r2SCAN meta-GGA gives ZrPt2P2 (space group P-3m1) a ΔH_f of -0.9 eV/atom.

r2SCAN+rVV10 predicts that BiIrSc (space group I4mm) has a ΔH_f of -0.6 eV/atom.

r2SCAN meta-GGA predicts that AlNaK4O4 (space group I-4) has a ΔH_f of -1.9 eV/atom.

r2SCAN+rVV10 predicts that Sn2Tl2S3 (space group C2/c) has a ΔH_f of -0.5 eV/atom.

r2SCAN meta-GGA predicts that CsBS2 (space group P-6m2) has a ΔH_f of -1.0 eV/atom.

r2SCAN meta-GGA predicts that PaNiTe (space group P4/nmm) has a ΔH_f of -0.5 eV/atom.

GGA-PBE predicts that Sc2Pa2CsAs5 (space group R-3m) has a ΔH_f of -1.0 eV/atom.

r2SCAN+rVV10 predicts that AlTl3TeI4 (space group P1) has a ΔH_f of -0.6 eV/atom.

r2SCAN meta-GGA gives Heusler InPd2Lu a ΔH_f of -0.9 eV/atom.

r2SCAN+rVV10 gives GaLiS2 (space group Pna2_1) a ΔH_f of -1.2 eV/atom.

r2SCAN+rVV10 gives SnSiS3 (space group P2_1/c) a ΔH_f of -0.6 eV/atom.

As measured, Pr2O3 (P-3m1) has a formation enthalpy of -3.784 eV/atom (La2O3 type, 298 K). r2SCAN meta-GGA predicts that hexagonal Pr2O3 has a ΔH_f of -3.6 eV/atom.

r2SCAN meta-GGA predicts that ordered Cs2Cd0.5Zn0.5O2 (space group I222) has a ΔH_f of -1.3 eV/atom.

r2SCAN+rVV10 predicts that ThTe (space group Fm-3m) has a ΔH_f of -1.2 eV/atom.

GGA-PBE predicts that NbSeS (space group P-3m1) has a ΔH_f of -1.0 eV/atom.

r2SCAN+rVV10 gives Tl2ZrBr6 (space group P4/mnc) a ΔH_f of -1.4 eV/atom.

GGA-PBE predicts that GaPt2 (space group Fm-3m) has a ΔH_f of -0.5 eV/atom.

r2SCAN meta-GGA predicts that Al10Hg2Mn7 (space group P4/nmm) has a ΔH_f of -0.2 eV/atom.

r2SCAN meta-GGA gives ZnAl8As9 (space group P3m1) a ΔH_f of -0.5 eV/atom.

r2SCAN meta-GGA gives Cs6Al4O9 (space group R-3m) a ΔH_f of -2.5 eV/atom.

r2SCAN+rVV10 predicts that ZrGaSe (space group I4/mmm) has a ΔH_f of -1.1 eV/atom.

r2SCAN+rVV10 predicts that Al2GeTe4 (space group R-3m) has a ΔH_f of -0.3 eV/atom.

r2SCAN+rVV10 gives Ba2PdBi (space group Fm-3m) a ΔH_f of -0.7 eV/atom.

r2SCAN+rVV10 predicts that BiSF (space group R-3m) has a ΔH_f of -1.4 eV/atom.

r2SCAN+rVV10 predicts that AgSe (space group C2/m) has a ΔH_f of -0.1 eV/atom.

r2SCAN meta-GGA predicts that NaLaTi2O6 (space group P21/m) has a ΔH_f of -3.3 eV/atom.

r2SCAN+rVV10 predicts that Ca2PCl (space group Fd-3m) has a ΔH_f of -2.0 eV/atom.

r2SCAN meta-GGA gives perovskite-type Rh3EuB a ΔH_f of -0.5 eV/atom.

r2SCAN meta-GGA predicts that Ag2LuCa (space group Fm-3m) has a ΔH_f of -0.2 eV/atom.

r2SCAN meta-GGA gives ThSiSe (space group I4/mmm) a ΔH_f of -1.3 eV/atom.

GGA-PBE gives AuSr (space group Cmcm) a ΔH_f of -0.8 eV/atom.

r2SCAN meta-GGA predicts that TaNa3O4 (space group P2/c) has a ΔH_f of -2.5 eV/atom.